Simulation summary

## corundum (aluminium oxide), Hf_{Al}–V_{Al} complex, charge +2, spin 2, about C1 symmetry, nucleus: O with 3 Al at 1.88 to 1.97 Å, with the most spin
HSE06 results
remark: the ground state is unsure
smallest-magnitude principal value of the ¹⁷O hyperfine tensor: 17.0 MHz
intermediate-magnitude principal value of the ¹⁷O hyperfine tensor: 18.1 MHz
¹⁷O principal hyperfine coupling constant (largest in magnitude): -75.1 MHz
core-polarization contribution to the ¹⁷O isotropic hyperfine coupling constant: 26.4 MHz

## HZO (space group Pc), point defect Rh_{Hf}, polar orthorhombic phase, Hf and Zr in alternate (001) planes, charge 0, spin 1/2, about C1 symmetry, nucleus: O with 1 Hf at 2.02 Å and 2 Zr at 2.02 to 2.13 Å, 2.81 Å from the atom with the most spin
HSE06 results
smallest-magnitude principal value of the ¹⁷O hyperfine tensor: -4.21 MHz
intermediate-magnitude principal value of the ¹⁷O hyperfine tensor: -4.39 MHz
¹⁷O principal hyperfine coupling constant (largest in magnitude): -12.1 MHz
core-polarization contribution to the ¹⁷O isotropic hyperfine coupling constant: 1.82 MHz

## hafnon (hafnium orthosilicate), P_{Si}–H_{i} complex, charge -1, spin 1/2, about C1 symmetry, nucleus: O with 1 P at 1.78 Å and 2 Hf at 2.09 to 2.23 Å, 1.78 Å from the atom with the most spin
HSE06 results
remark: this charge is never the stable one
smallest-magnitude principal value of the ¹⁷O hyperfine tensor: -97.4 MHz
intermediate-magnitude principal value of the ¹⁷O hyperfine tensor: -98.0 MHz
¹⁷O principal hyperfine coupling constant (largest in magnitude): -135 MHz
core-polarization contribution to the ¹⁷O isotropic hyperfine coupling constant: 8.34 MHz

## cubic yttrium(III) oxide, point defect Si_{Y}, charge 0, spin 1/2, on the Y site with 6 O at a mean 2.28 Å, about C1 symmetry, nucleus: O with 1 Si at 1.66 Å and 3 Y at 2.52 to 2.75 Å, 2.65 Å from the atom with the most spin
HSE06 results
remark: this charge is never the stable one
smallest-magnitude principal value of the ¹⁷O hyperfine tensor: -34.4 MHz
intermediate-magnitude principal value of the ¹⁷O hyperfine tensor: -34.9 MHz
¹⁷O principal hyperfine coupling constant (largest in magnitude): -40.1 MHz
core-polarization contribution to the ¹⁷O isotropic hyperfine coupling constant: 0.57 MHz

## beta-Ga2O3 (space group C2/m), Al on Ga's site next to Zn on Ga's site, charge +1, spin 1, on the Ga site with 4 O at a mean 1.84 Å and the Ga site with 6 O at a mean 2.00 Å, about C1 symmetry, nucleus: O with 3 Ga at 1.86 to 2.01 Å, 2.41 Å from the atom with the most spin
HSE06 results
smallest-magnitude principal value of the ¹⁷O hyperfine tensor: -5.45 MHz
intermediate-magnitude principal value of the ¹⁷O hyperfine tensor: -5.58 MHz
¹⁷O principal hyperfine coupling constant (largest in magnitude): -59.7 MHz
core-polarization contribution to the ¹⁷O isotropic hyperfine coupling constant: 15.4 MHz

## α-quartz GeO2 (space group P3121), Al on Ge's site next to Y on Ge's site, charge -1, spin 1/2, about C1 symmetry, nucleus: O with 1 Al at 1.81 Å and 1 Y at 2.22 Å, with the most spin
HSE06 results
smallest-magnitude principal value of the ¹⁷O hyperfine tensor: 90.2 MHz
intermediate-magnitude principal value of the ¹⁷O hyperfine tensor: 91.4 MHz
¹⁷O principal hyperfine coupling constant (largest in magnitude): -297 MHz
core-polarization contribution to the ¹⁷O isotropic hyperfine coupling constant: 108 MHz

## hexagonal lanthanum(III) oxide, Al_{La}–N_{O} complex, charge 0, spin 1/2, on the O site with 6 La at a mean 2.73 Å, about Cs symmetry, nucleus: O with 4 La at 2.36 to 2.48 Å, 4.75 Å from the atom with the most spin
HSE06 results
remark: this charge is never the stable one
smallest-magnitude principal value of the ¹⁷O hyperfine tensor: -5.79 MHz
intermediate-magnitude principal value of the ¹⁷O hyperfine tensor: -5.83 MHz
¹⁷O principal hyperfine coupling constant (largest in magnitude): -15.2 MHz
core-polarization contribution to the ¹⁷O isotropic hyperfine coupling constant: 2.53 MHz

## monoclinic hafnium dioxide (space group P21/c), point defect Te_{O}, charge +1, spin 1/2, on the O site with 3 Hf at a mean 2.08 Å, about C1 symmetry, nucleus: O with 3 Hf at 2.04 to 2.29 Å, 2.63 Å from the atom with the most spin
HSE06 results
remark: this charge is never the stable one
smallest-magnitude principal value of the ¹⁷O hyperfine tensor: -7.41 MHz
intermediate-magnitude principal value of the ¹⁷O hyperfine tensor: -7.70 MHz
¹⁷O principal hyperfine coupling constant (largest in magnitude): -57.2 MHz
core-polarization contribution to the ¹⁷O isotropic hyperfine coupling constant: 14.0 MHz

## alpha-quartz SiO2 (space group P3221), Zr on Si's site next to interstitial O, charge -1, spin 1/2, about C1 symmetry, nucleus: O with 1 Si at 1.79 Å, 1 O at 2.04 Å and 1 Zr at 2.06 Å, part of the defect and with the most spin
HSE06 results
smallest-magnitude principal value of the ¹⁷O hyperfine tensor: 65.5 MHz
intermediate-magnitude principal value of the ¹⁷O hyperfine tensor: 66.2 MHz
¹⁷O principal hyperfine coupling constant (largest in magnitude): -225 MHz
core-polarization contribution to the ¹⁷O isotropic hyperfine coupling constant: 83.7 MHz

## monoclinic zirconium oxide (space group P21/c), Al_{Zr}–N_{O} complex, charge -1, spin 1/2, on the O site with 3 Zr at a mean 2.09 Å, about C1 symmetry, nucleus: O with 3 Zr at 2.04 to 2.17 Å, 2.98 Å from the atom with the most spin
HSE06 results
remark: this charge is never the stable one
smallest-magnitude principal value of the ¹⁷O hyperfine tensor: -1.32 MHz
intermediate-magnitude principal value of the ¹⁷O hyperfine tensor: -1.60 MHz
¹⁷O principal hyperfine coupling constant (largest in magnitude): -11.9 MHz
core-polarization contribution to the ¹⁷O isotropic hyperfine coupling constant: 2.78 MHz

## zincite (zinc(II) oxide), Cu_{Zn}–Mg_{Zn} complex, charge +1, spin 1, about C1 symmetry, nucleus: O with 1 Cu at 1.89 Å and 3 Zn at 2.03 to 2.04 Å, 1.89 Å from the atom with the most spin
HSE06 results
smallest-magnitude principal value of the ¹⁷O hyperfine tensor: -2.74 MHz
intermediate-magnitude principal value of the ¹⁷O hyperfine tensor: -8.35 MHz
¹⁷O principal hyperfine coupling constant (largest in magnitude): -67.1 MHz
core-polarization contribution to the ¹⁷O isotropic hyperfine coupling constant: 19.5 MHz

## cubic magnesia (space group Fm-3m), Ga_{Mg}–V_{Mg} complex, charge +1, spin 1, about C2v symmetry, nucleus: O with 5 Mg at 2.14 to 2.23 Å, with the most spin, mean of 2 alike
HSE06 results
smallest-magnitude principal value of the ¹⁷O hyperfine tensor: 36.1 MHz
intermediate-magnitude principal value of the ¹⁷O hyperfine tensor: 36.1 MHz
¹⁷O principal hyperfine coupling constant (largest in magnitude): -141 MHz
core-polarization contribution to the ¹⁷O isotropic hyperfine coupling constant: 49.6 MHz

## bixbyite indium sesquioxide (space group Ia-3), point defect Mo_{In}, charge +2, spin 1/2, on the In site with 6 O at a mean 2.19 Å, about C2 symmetry, nucleus: O with 1 Mo at 1.93 Å and 3 In at 2.29 to 2.36 Å, 1.93 Å from the atom with the most spin, mean of 2 alike
HSE06 results
smallest-magnitude principal value of the ¹⁷O hyperfine tensor: 3.82 MHz
intermediate-magnitude principal value of the ¹⁷O hyperfine tensor: 6.25 MHz
¹⁷O principal hyperfine coupling constant (largest in magnitude): -18.8 MHz
core-polarization contribution to the ¹⁷O isotropic hyperfine coupling constant: 3.99 MHz

## monoclinic IGZO (space group P2/m), point defect Mn_{Ga}, Ga and Zn ordered in rows, charge -1, spin 5/2, about Cs symmetry, nucleus: O with 2 Zn at 1.93 Å, 1 Ga at 2.01 Å and 1 Mn at 2.06 Å, 2.06 Å from the atom with the most spin
HSE06 results
smallest-magnitude principal value of the ¹⁷O hyperfine tensor: -6.09 MHz
intermediate-magnitude principal value of the ¹⁷O hyperfine tensor: -7.14 MHz
¹⁷O principal hyperfine coupling constant (largest in magnitude): -9.42 MHz
core-polarization contribution to the ¹⁷O isotropic hyperfine coupling constant: 1.06 MHz

## tetragonal strontium titanium oxide, point defect Rh_{Ti}, charge 0, spin 1/2, about C1 symmetry, nucleus: O with 1 Ti at 1.95 Å, 1 Rh at 1.96 Å and 3 Sr at 2.68 to 2.76 Å, 1.96 Å from the atom with the most spin, mean of 2 alike
HSE06 results
remark: some of the distortion may be the host's own
smallest-magnitude principal value of the ¹⁷O hyperfine tensor: 6.35 MHz
intermediate-magnitude principal value of the ¹⁷O hyperfine tensor: 7.54 MHz
¹⁷O principal hyperfine coupling constant (largest in magnitude): -25.4 MHz
core-polarization contribution to the ¹⁷O isotropic hyperfine coupling constant: 8.22 MHz

## rutile stannic oxide (space group P42/mnm), point defect Ru_{Sn}, charge +1, spin 3/2, about D2h symmetry, nucleus: O with 3 Sn at 2.04 to 2.08 Å, 3.79 Å from the atom with the most spin, mean of 4 alike
HSE06 results
smallest-magnitude principal value of the ¹⁷O hyperfine tensor: -1.62 MHz
intermediate-magnitude principal value of the ¹⁷O hyperfine tensor: -1.99 MHz
¹⁷O principal hyperfine coupling constant (largest in magnitude): -3.55 MHz
core-polarization contribution to the ¹⁷O isotropic hyperfine coupling constant: 0.58 MHz